First-principles data

compound  system  method  remark  result
C-doped 2H-MoTe2 (P63/mmc) with 2.08% of Te sites substituted (5.4×10²⁰ cm⁻³)  bulk layered crystal, periodic array of neutral dopants, at the undoped r2SCAN+rVV10 lattice  r2SCAN+rVV10  not checked against measurements  average linear lattice strain if the cell were allowed to relax -0.162 %; lattice strain parallel to c on releasing the cell constraint -0.004 %; lattice strain perpendicular to the c axis upon cell relaxation -0.241 %; relative change in lattice parameter per unit dopant concentration -3.00 Å³; computed Eg(strained) − Eg(unstrained) for the dopant-induced lattice strain alone 0.006 eV
F-43m phase of ZnSe with P-for-Se substitution at 6.25% of the Se positions (doping level 1.4×10²¹ cm⁻³)  periodic array of neutral dopants, at the undoped r2SCAN lattice  r2SCAN meta-GGA  not checked against measurements  average linear lattice strain if the cell were allowed to relax -0.293 %; relative change in lattice parameter per unit dopant concentration -2.13 Å³; computed Eg(strained) − Eg(unstrained) for the dopant-induced lattice strain alone 0.038 eV
Zn2SnO4 (P4122), with 6.25% of Zn replaced by Ta (1.5 × 10^21 cm^-3)  periodic array of neutral dopants, site beside 6 O, at the undoped r2SCAN lattice, site symmetry 1  r2SCAN meta-GGA  not checked against measurements  average linear lattice strain if the cell were allowed to relax 0.558 %; lattice strain parallel to c on releasing the cell constraint 1.228 %; lattice strain perpendicular to the c axis upon cell relaxation 0.224 %; relative change in lattice parameter per unit dopant concentration 3.62 Å³; computed Eg(strained) − Eg(unstrained) for the dopant-induced lattice strain alone -0.090 eV
2H-phase MoSe2 (P63/mmc) with 6.25% substitution of F for Se (dopant density 2.0×10²¹ cm⁻³)  bulk layered crystal, periodic array of neutral dopants, at the undoped r2SCAN+rVV10 lattice, site symmetry m  r2SCAN+rVV10  not checked against measurements; another form is close in energy, and other methods may prefer it  average linear lattice strain if the cell were allowed to relax -0.358 %; lattice strain parallel to c on releasing the cell constraint -0.204 %; lattice strain perpendicular to the c axis upon cell relaxation -0.435 %; relative change in lattice parameter per unit dopant concentration -1.78 Å³; computed Eg(strained) − Eg(unstrained) for the dopant-induced lattice strain alone -0.003 eV
R3m phase of InGaZnO4 with zirconium impurities occupying 4% of the indium lattice sites (4.9×10²⁰ per cm³)  crystal with Ga and Zn in separate layers, periodic array of neutral dopants, at the undoped r2SCAN lattice  r2SCAN meta-GGA  not checked against measurements  average linear lattice strain if the cell were allowed to relax 0.073 %; lattice strain parallel to c on releasing the cell constraint -0.001 %; lattice strain perpendicular to the c axis upon cell relaxation 0.110 %; relative change in lattice parameter per unit dopant concentration 1.48 Å³; computed Eg(strained) − Eg(unstrained) for the dopant-induced lattice strain alone -0.007 eV
2H-WS2 (P63/mmc) with Zr on 4.17% of the W sites (7.7×10²⁰ cm⁻³)  bulk layered crystal, periodic array of neutral dopants, at the undoped r2SCAN+rVV10 lattice  r2SCAN+rVV10  not checked against measurements  average linear lattice strain if the cell were allowed to relax 0.127 %; lattice strain parallel to c on releasing the cell constraint -0.988 %; lattice strain perpendicular to the c axis upon cell relaxation 0.684 %; relative change in lattice parameter per unit dopant concentration 1.65 Å³; computed Eg(strained) − Eg(unstrained) for the dopant-induced lattice strain alone -0.060 eV